Computed values

hexagonal tin (Sn) (No. 189)
functional: LAK
mean density of states in a window of roughly ±0.2 eV centred on EF: 0.524 states/eV per atom

tetragonal Ti₂Ag (No. 139), -0.5% uniaxial deformation along [001]
functional: PBEsol
mean density of states in a window of roughly ±0.2 eV centred on EF: 0.708 states/eV per atom
average vF: 3.260 10⁵ m/s
strain energy: -0.055 meV atom⁻¹
σ (uniaxial, tension positive): -0.195 GPa

cubic ZrPt₂In (No. 225)
functional: mBEEF
mean density of states in a window of roughly ±0.2 eV centred on EF: 0.537 states/eV per atom
average vF: 6.411 10⁵ m/s

trigonal platinum ditelluride (PtTe₂) (No. 164), +2.25% shear, axes [11̄00] and [112̄0]
functional: r2SCAN
mean density of states in a window of roughly ±0.2 eV centred on EF: 0.378 states/eV per atom
average vF: 5.102 10⁵ m/s
strain energy: 2.055 meV atom⁻¹
τ_shear: 1.128 GPa

orthorhombic TaTiSi₄ (No. 38), lattice fixed to that of ZrTiSi₄
functional: r2SCAN
mean density of states in a window of roughly ±0.2 eV centred on EF: 0.465 states/eV per atom
direction-averaged Drude plasma frequency: 4.027 eV
direction-averaged ρλ: 14.09 10⁻¹⁶ Ω m²

tetragonal Ta₄AlW₅ (No. 123)
functional: LDA (VWN)
mean density of states in a window of roughly ±0.2 eV centred on EF: 0.726 states/eV per atom

BaCuSn3 (I4mm)
functional: AM05
mean density of states in a window of roughly ±0.2 eV centred on EF: 0.271 states/eV per atom
G_VRH: 25.85 GPa
Young's modulus E in the Hill approximation: 66.91 GPa
elastic stiffness constant C11: 79.61 GPa
elastic stiffness constant C12: 48.89 GPa
elastic stiffness constant C13: 35.33 GPa

rhombohedral Cu₂MoBr₆ (No. 148)
functional: TM
mean density of states in a window of roughly ±0.2 eV centred on EF: 0.801 states/eV per atom
spin polarisation of the electronic states near the Fermi level: 98.98 %
largest atomic spin magnetic moment: 2.263 μB

Zr2P2O (C2/m)
functional: SG4
mean density of states in a window of roughly ±0.2 eV centred on EF: 0.179 states/eV per atom

trigonal Ta₆CN₂ (No. 162)
functional: BLYP
mean density of states in a window of roughly ±0.2 eV centred on EF: 0.342 states/eV per atom

LuTi2InC (P4/mmm)
functional: WC
mean density of states in a window of roughly ±0.2 eV centred on EF: 0.752 states/eV per atom

tetragonal YZrPt (No. 129)
functional: AM05
mean density of states in a window of roughly ±0.2 eV centred on EF: 0.930 states/eV per atom